Simulation summary

compound	symmetry	case	functional	result
ordered TiSe₁.₅Te₀.₂₅S₀.₂₅	P1, no. 1	on the lattice of Mo4Se6TeS	r²SCAN+D3(BJ)	average distance from each atom to its closest neighbor 2.454 Å; average nearest-neighbor distance at the 8-coordinate Ti site 2.718 Å
ordered Hf₀.₇₅Zr₀.₂₅O₂	P4̄m2, no. 115	-3% biaxial strain in the (001) plane, other dimensions held	r2SCAN meta-GGA	average distance from each atom to its closest neighbor 2.032 Å; minimum first-shell coordination distance d_min of Zr 2.042 Å; distance from Zr to its farthest first-shell neighbor 2.042 Å
silver(I) tricyanomethanide	Ima2, no. 46	+1.6% biaxial strain in the (010) plane, other dimensions held	r²SCAN+D3(BJ)	average distance from each atom to its closest neighbor 1.317 Å; minimum first-shell coordination distance d_min of Ag 2.141 Å; distance from Ag to its farthest first-shell neighbor 2.250 Å
Cu₂CdSiSe₂Te₂	C2, no. 5	-3% uniaxial strain along [001], other dimensions held	HSE06 hybrid DFT	average distance from each atom to its closest neighbor 2.424 Å; minimum first-shell coordination distance d_min of Te 2.507 Å; distance from Te to its farthest first-shell neighbor 2.798 Å
AgNa₄Cl₅	Immm, no. 71	on the lattice of KNa4Cl5	HSE06 hybrid DFT	average distance from each atom to its closest neighbor 2.874 Å; average nearest-neighbor distance at the 6-coordinate Ag site 2.882 Å
MgCd₆Te₇	R3m, no. 160	on the lattice of MgZn6Te7	r2SCAN meta-GGA	average distance from each atom to its closest neighbor 2.664 Å; average nearest-neighbor distance at the 4-coordinate Cd site 2.677 Å
C₆H₁₂N₂PdS₄	P1̄, no. 2	-3% biaxial strain in the (100) plane, other dimensions held	HSE06+D3	average distance from each atom to its closest neighbor 1.273 Å; minimum first-shell coordination distance d_min of Pd 2.301 Å; distance from Pd to its farthest first-shell neighbor 2.322 Å
Y₂Pt₄ZnGa₃	P4̄m2, no. 115	-3.6% uniaxial strain along [110], other dimensions held	r2SCAN meta-GGA	average distance from each atom to its closest neighbor 2.579 Å; minimum first-shell coordination distance d_min of Y 2.994 Å; distance from Y to its farthest first-shell neighbor 3.425 Å
Zn3SeTe2	C222	+1.5% biaxial strain in the (001) plane, other dimensions held	HSE06 hybrid DFT	average distance from each atom to its closest neighbor 2.635 Å; minimum first-shell coordination distance d_min of Zn 2.579 Å; distance from Zn to its farthest first-shell neighbor 2.712 Å
Lu6TaO12	R-3	on the lattice of Sc6TaO12	DFT (PBEsol)	average distance from each atom to its closest neighbor 2.033 Å; average nearest-neighbor distance at the 6-coordinate Lu site 2.155 Å
L12 Fe3Pt	Pm-3m	spins up-up-down	DFT (PBEsol)	average distance from each atom to its closest neighbor 2.597 Å
FeCo2Ge	P4/mmm	+1.6% biaxial strain in the (001) plane, other dimensions held	DFT (PBEsol)	average distance from each atom to its closest neighbor 2.476 Å; minimum first-shell coordination distance d_min of Ge 2.476 Å; distance from Ge to its farthest first-shell neighbor 2.476 Å